compound, symmetry, method, remark, result
Ra4Zr3TiO12, P4/mmm, r²SCAN, -, volume 15 Å³ per atom
K3Nd(PO4)2, P2_1/m, r2SCAN+rVV10, 4f levels left out, calculated electronic band gap 5.6 eV